amorphous Ga-Zn-O with Ga:Zn = 1:2, Zn atom (bonded to 4 O; 3.84 Å from the defect) at an O vacancy holding one H (charge -1; as H on metal; the missing O was bonded to 1 Ga and 2 Zn; nearest metals Zn at 1.3 Å, Zn at 2.0 Å, Ga at 2.7 Å, Ga at 3.2 Å and Ga at 3.4 Å)
functional: HSE06 on r2SCAN geometries
remark: such values missed their lab check; a learned potential made the glass; metals trap two of the electrons, and in HSE06 such forms are almost never as stable as charge +1
nuclear quadrupole coupling constant C_Q of ⁶⁷Zn: 27.2 MHz

amorphous In-Ga-Zn oxide (In:Ga:Zn = 1:3:2), Zn atom (bonded to 3 O; to 4 O without the defect; 3.22 Å from the defect) at interstitial H (charge -1; as a hydroxyl; nearest metals Ga at 2.5 Å, Zn at 2.5 Å, Zn at 2.6 Å, Ga at 2.7 Å and In at 2.9 Å)
functional: DFT (r2SCAN)
remark: such values missed their lab check; a learned potential made the glass; metals trap two of the electrons, and in HSE06 such forms are almost never as stable as charge +1; includes a lasting rearrangement of the glass
nuclear quadrupole coupling constant C_Q of ⁶⁷Zn: 27.2 MHz
EFG tensor asymmetry: 0.45

amorphous In-Ga-Zn oxide (In:Ga:Zn = 3:2:1), Zn atom (bonded to 4 O; 2.64 Å from the defect) at interstitial H (charge -1; as a hydroxyl; nearest metals Ga at 2.5 Å, In at 2.6 Å, Zn at 2.6 Å, Zn at 3.0 Å and In at 3.1 Å)
functional: DFT (r2SCAN)
remark: such values missed their lab check; a learned potential made the glass; it may ionize in a larger cell; metals trap two of the electrons, and in HSE06 such forms are almost never as stable as charge +1; includes a lasting rearrangement of the glass
nuclear quadrupole coupling constant C_Q of ⁶⁷Zn: 27.0 MHz
EFG tensor asymmetry: 0.39

In-Ga-Zn oxide (amorphous, 1:1:2 metal atomic ratio), Zn atom (bonded to 4 O; 3.63 Å from the defect) at an O vacancy (charge +2; the missing O was bonded to 2 In, 1 Ga and 1 Zn; nearest metals In at 2.3 Å, Zn at 2.5 Å, Ga at 2.8 Å, In at 2.8 Å and Ga at 3.0 Å)
functional: LAK on r2SCAN geometries
remark: such values missed their lab check; a learned potential made the glass
nuclear quadrupole coupling constant C_Q of ⁶⁷Zn: -16.9 MHz

amorphous In-Zn-O with In:Zn = 1:5, Zn atom (bonded to 4 O; 2.41 Å from the defect) at interstitial H (charge -1; as a hydroxyl; nearest metals Zn at 2.4 Å, Zn at 2.6 Å, Zn at 2.7 Å, Zn at 2.9 Å and Zn at 3.0 Å)
functional: DFT (r2SCAN)
remark: such values missed their lab check; a learned potential made the glass; it may ionize in a larger cell; metals trap two of the electrons, and in HSE06 such forms are almost never as stable as charge +1
nuclear quadrupole coupling constant C_Q of ⁶⁷Zn: 16.5 MHz
EFG tensor asymmetry: 0.80

In-Ga-Zn oxide (amorphous, 2:3:1 metal atomic ratio), Zn atom (bonded to 3 O; to 4 O without the defect; 1.77 Å from the defect) at an O vacancy (charge 0; the missing O was bonded to 2 Ga and 1 Zn; nearest metals Ga at 1.5 Å, Zn at 1.8 Å, In at 2.5 Å, Ga at 3.0 Å and Zn at 3.2 Å)
functional: LAK on r2SCAN geometries
remark: such values missed their lab check; a learned potential made the glass; the sign means little, as η is near 1
nuclear quadrupole coupling constant C_Q of ⁶⁷Zn: -16.8 MHz

In-Ga-Zn oxide (amorphous, 1:4:1 metal atomic ratio), Zn atom (bonded to 4 O at 1.91 to 1.98 Å), defect-free, quenched sample 7
functional: r2SCAN with semicore states
remark: such values missed their lab check; a learned potential made the glass
nuclear quadrupole coupling constant C_Q of ⁶⁷Zn: 17.9 MHz

amorphous Ga-Zn oxide (Ga:Zn = 1:1), Zn atom (neighbours O at 1.86, 1.90, 1.99 and 2.21 Å; nearest metal Zn at 2.68 Å; 2.4 Å from the defect) at interstitial H (charge +1; as a hydroxyl; nearest metals Zn at 2.4 Å, Zn at 2.4 Å, Zn at 2.4 Å, Zn at 2.7 Å and Ga at 2.7 Å)
functional: LAK on r2SCAN geometries
remark: such values missed their lab check; a learned potential made the glass
nuclear quadrupole coupling constant C_Q of ⁶⁷Zn: 33.5 MHz
EFG tensor asymmetry: 0.45

amorphous Ga-Zn-O with Ga:Zn = 2:1, Zn atom (bonded to 4 O; 3.96 Å from the defect) at an O vacancy holding two H (charge +2; as one H on metal and a hydroxyl; the missing O was bonded to 2 Ga and 1 Zn; nearest metals Ga at 1.8 Å, Ga at 1.9 Å, Zn at 3.2 Å, Ga at 3.4 Å and Ga at 3.5 Å)
functional: LAK on r2SCAN geometries
remark: such values missed their lab check; a learned potential made the glass
nuclear quadrupole coupling constant C_Q of ⁶⁷Zn: -15.8 MHz

amorphous Ga-Zn oxide (Ga:Zn = 1:5), Zn atom (bonded to 4 O; 3.40 Å from the defect) at interstitial H (charge -1; as a hydroxyl; nearest metals Zn at 2.5 Å, Zn at 2.5 Å, Zn at 3.3 Å, Zn at 3.4 Å and Zn at 3.6 Å)
functional: DFT (r2SCAN)
remark: such values missed their lab check; a learned potential made the glass; it may ionize in a larger cell; metals trap two of the electrons, and in HSE06 such forms are almost never as stable as charge +1
nuclear quadrupole coupling constant C_Q of ⁶⁷Zn: 26.5 MHz
EFG tensor asymmetry: 0.43

amorphous In-Zn-O with In:Zn = 1:1, Zn atom (bonded to 4 O; 3.94 Å from the defect) at an O vacancy with one H 2.3 Å away (charge -1; as H on metal; the missing O was bonded to 1 In and 3 Zn; the metals nearest to the vacant site are In at 1.9 Å, Zn at 2.0 Å, Zn at 2.2 Å, Zn at 2.2 Å and In at 3.0 Å)
functional: LAK on r2SCAN geometries
remark: such values missed their lab check; a learned potential made the glass; it may ionize in a larger cell; metals trap two of the electrons, and in HSE06 such forms are almost never as stable as charge +1
nuclear quadrupole coupling constant C_Q of ⁶⁷Zn: 11.8 MHz

In-Ga-Zn oxide (amorphous, 2:1:3 metal atomic ratio), Zn atom (bonded to 4 O; 3.69 Å from the defect) at an O vacancy (charge 0; the missing O was bonded to 1 In and 3 Zn; nearest metals In at 1.4 Å, Zn at 1.9 Å, Zn at 2.0 Å, Zn at 2.2 Å and Zn at 3.2 Å)
functional: LAK on r2SCAN geometries
remark: such values missed their lab check; a learned potential made the glass
nuclear quadrupole coupling constant C_Q of ⁶⁷Zn: 26.1 MHz

amorphous Ga-Zn-O with Ga:Zn = 5:1, Zn atom (bonded to 4 O; 3.23 Å from the defect) at interstitial H (charge -1; as H on metal; nearest metals Ga at 1.6 Å, Zn at 2.0 Å, Ga at 3.1 Å, Zn at 3.1 Å and Zn at 3.2 Å)
functional: LAK on r2SCAN geometries
remark: such values missed their lab check; a learned potential made the glass; usually not the lowest form at this charge; includes a lasting rearrangement of the glass
nuclear quadrupole coupling constant C_Q of ⁶⁷Zn: -14.4 MHz

amorphous In-Ga-Zn oxide (In:Ga:Zn = 3:1:1), Zn atom (bonded to 4 O at 1.89 to 2.09 Å), defect-free, quenched sample 7
functional: LAK on r2SCAN geometries
remark: such values missed their lab check; a learned potential made the glass
nuclear quadrupole coupling constant C_Q of ⁶⁷Zn: 27.0 MHz

In-Ga-Zn oxide (amorphous, 1:3:6 metal atomic ratio), Zn atom (bonded to 4 O; 3.29 Å from the defect) at an O vacancy (charge +2; the missing O was bonded to 2 Ga and 1 Zn; nearest metals Ga at 1.6 Å, Ga at 2.0 Å, Zn at 2.4 Å, Ga at 3.3 Å and Zn at 3.3 Å)
functional: DFT (r2SCAN)
remark: such values missed their lab check; a learned potential made the glass; includes a lasting rearrangement of the glass
nuclear quadrupole coupling constant C_Q of ⁶⁷Zn: 30.3 MHz
EFG tensor asymmetry: 0.75

amorphous In-Zn oxide (In:Zn = 2:1), Zn atom (bonded to 4 O; to 5 O without the defect; 2.64 Å from the defect) at an O vacancy (charge 0; the missing O was bonded to 3 In and 1 Zn; nearest metals In at 1.2 Å, In at 2.2 Å, In at 2.4 Å, Zn at 2.6 Å and In at 3.6 Å)
functional: DFT (r2SCAN)
remark: such values missed their lab check; a learned potential made the glass; it may ionize in a larger cell
nuclear quadrupole coupling constant C_Q of ⁶⁷Zn: 28.1 MHz
EFG tensor asymmetry: 0.13